Computed values

[r2SCAN] amorphous In-Ga oxide (In:Ga = 1:5), Ga atom (bonded to 4 O at 1.82 to 1.90 Å), defect-free, quenched sample 3 (remark: such values missed their lab check; a learned potential made the glass): ⁷¹Ga quadrupolar coupling constant C_Q = 10.8 MHz, electric field gradient asymmetry parameter = 0.87
[r2SCAN] amorphous GaZnO_x (Ga/Zn = 5/1), Ga atom (neighbours O at 1.83, 1.83, 1.87 and 1.90 Å; nearest metal Ga at 2.89 Å; 3.46 Å from the defect) at interstitial H (charge +1; as a hydroxyl; nearest metals Ga at 2.3 Å, Ga at 2.4 Å, Ga at 2.6 Å, Zn at 2.6 Å and Ga at 3.1 Å) (remark: such values missed their lab check; a learned potential made the glass): ⁷¹Ga quadrupolar coupling constant C_Q = 24.0 MHz, electric field gradient asymmetry parameter = 0.52
[HSE06 on r2SCAN geometries] In-Ga-Zn oxide (amorphous, 1:4:1 metal atomic ratio), Ga atom (bonded to 4 O; 3.12 Å from the defect) at an O vacancy (charge +2; the missing O was bonded to 1 In and 3 Ga; nearest metals Ga at 2.1 Å, Ga at 2.2 Å, Ga at 2.3 Å, In at 2.5 Å and Ga at 3.1 Å) (remark: such values missed their lab check; a learned potential made the glass; includes a lasting rearrangement of the glass): ⁷¹Ga quadrupolar coupling constant C_Q = 5.8 MHz
[r2SCAN] In-Ga-Zn oxide (amorphous, 2:3:1 metal atomic ratio), Ga atom (bonded to 4 O; 3.51 Å from the defect) at an O vacancy holding two H (charge +2; as one H on metal and a hydroxyl; the missing O was bonded to 2 In and 2 Ga; nearest metals Ga at 1.9 Å, Ga at 2.4 Å, In at 2.5 Å, In at 3.0 Å and In at 3.4 Å) (remark: such values missed their lab check; a learned potential made the glass): ⁷¹Ga quadrupolar coupling constant C_Q = 13.5 MHz, electric field gradient asymmetry parameter = 0.80
[HSE06 on r2SCAN geometries] amorphous InGaO_x (In/Ga = 1/2), Ga atom (with a share of the trapped electrons; neighbours O at 1.85, 1.96 and 1.98 Å; nearest metal In at 2.73 Å; 2.54 Å from the defect) at interstitial H (charge -1; as a hydroxyl; nearest metals Ga at 2.4 Å, Ga at 2.5 Å, Ga at 2.5 Å, In at 2.9 Å and Ga at 3.2 Å) (remark: such values missed their lab check; a learned potential made the glass; metals trap two of the electrons, and in HSE06 such forms are almost never as stable as charge +1): ⁷¹Ga quadrupolar coupling constant C_Q = 24.6 MHz, electric field gradient asymmetry parameter = 0.52
[r2SCAN] amorphous Ga-Zn oxide (Ga:Zn = 2:1), Ga atom (bonded to 5 O at 1.88 to 2.10 Å), defect-free, quenched sample 5 (remark: such values missed their lab check; a learned potential made the glass; the sign means little, as η is near 1): ⁷¹Ga quadrupolar coupling constant C_Q = -9.7 MHz, electric field gradient asymmetry parameter = 0.92
[r2SCAN] amorphous Ga2O3, Ga atom (bonded to 5 O; 3.26 Å from the defect) at interstitial H (charge +1; as a hydroxyl; nearest metals Ga at 2.5 Å, Ga at 2.5 Å, Ga at 2.6 Å, Ga at 2.8 Å and Ga at 2.8 Å) (remark: such values missed their lab check; a learned potential made the glass): ⁷¹Ga quadrupolar coupling constant C_Q = 18.1 MHz, electric field gradient asymmetry parameter = 0.46